Simulation summary

| formula | space group | case | method | result |
|---|---|---|---|---|
| NiCo4Fe4Mn | P4mm, no. 99 | -3% uniaxial deformation along [110] | PBEsol | density of states N(E) averaged over approximately EF ± 0.2 eV 1.342 states/eV per atom; spin polarization near the Fermi level -6.75 %; largest local magnetic moment (spin contribution) 2.295 Bohr magnetons; E(ε) − E(0) 3.635 meV atom⁻¹; uniaxial stress (tension positive) -3.523 GPa |
| Hf5Se4 | I4/m, no. 87 | same cell size and shape as Ti5Se4 | PBEsol | density of states N(E) averaged over approximately EF ± 0.2 eV 0.454 states/eV per atom |